DFT results

Within DD-RSH-CAM, the point defect Li<sub>i</sub> in wurtzite cadmium selenide [P6<sub>3</sub>mc] is found to have a nearest-neighbour Li–Se distance, charge state +1 of 2.65 angstrom.